Computed values

| Compound | Space group | Case | Functional | Remark | Result |
|---|---|---|---|---|---|
| chromium gallium carbide MAX phase | - | point defect Y_Cr, on 1 of 16 sublattice sites | BEEF-vdW | doubtful | DOS within ~0.4 eV of E_F 0.753 states/eV per atom; spin polarisation of the electronic states near the Fermi level 18.11 %; net spin magnetisation per cell 8.123 μB; maximum atom-resolved spin moment 1.656 μB |
| cubic Cs₂TaI₆ | #225 | (111) surface plane, 19.7 Å thick | PBEsol | - | DOS within ~0.2 eV of E_F 0.948 states/eV per atom |